DFT results

| formula | symmetry | case | functional | remark | result |
|---|---|---|---|---|---|
| TaHfS₂Se₂ | P3m1 | neutral S_Se defect (next to 3 Hf), calculated in a cell of 24 atoms | mBEEF | - | mean density of states in a window of roughly ±0.4 eV centred on E$_{F}$ 0.338 states/eV per atom |
| ZrVSb | I4/mmm | - | HSE06 | - | mean density of states in a window of roughly ±0.2 eV centred on E$_{F}$ 0.399 states/eV per atom |
| (11-20) Sc$_{2}$SiSe surface | R-3m | 5.7 Å thick film | r2SCAN+SOC | - | mean density of states in a window of roughly ±0.2 eV centred on E$_{F}$ 0.766 states/eV per atom |
| Cs$_{3}$BAs$_{2}$ | C2/c | - | PET-OMat-S (machine-learned potential) | - | G$_{VRH}$ 5.00 GPa; polycrystalline Young's modulus (Hill) 13.12 GPa; isotropic Poisson ratio (VRH) 0.310; aggregate compressional wave velocity V$_{P}$ 2.200 km/s; v$_{t}$ (polycrystal) 1.153 km/s; Θ$_{D}$ (elastic) 111.2 K |
| BeZn$_{2}$S$_{3}$ | Imm2 | - | DSH | - | calculated widest DOS gap near the Fermi level E$_{F}$ 4.678 eV; calculated HOMO-LUMO energy gap ΔE$_{HL}$ 4.678 eV |
| Sc$_{3}$Pt$_{2}$Ga | Immm | - | GAM | - | mean density of states in a window of roughly ±0.4 eV centred on E$_{F}$ 0.615 states/eV per atom |
| LiSrZnF$_{6}$ | P312 | - | HSE06 | doubtful: it includes the strain energy of another functional's geometry | formation energy from the elements -2.70 eV per atom |
| Ca$_{3}$Pd$_{2}$As$_{4}$ | C2/m | neutral Ca-on-Pd antisite defect (Ca$_{\mathrm{Pd}}$), cell size N$_{atoms}$ = 36 | r2SCAN+SOC | - | mean density of states in a window of roughly ±0.4 eV centred on E$_{F}$ 0.256 states/eV per atom |
| K$_{2}$HOCl | P2$_{1}$/m | - | TM | doubtful | hole effective mass (harmonic mean over directions) 3.538 mₑ |
| Ca3Bi3As2PSe3 | Cm | - | GLLB-SC | - | hole effective mass (harmonic mean over directions) 0.522 mₑ |
| (100) Pd$_{4}$AuIn surface | C2/m | 4.2 Å thick film | vdW-DF-C09 | - | WF 4.56 eV |
| MgHgZn$_{2}$S$_{4}$ | R3m | - | r²SCAN | - | cell volume per atom 21.8 Å³/atom |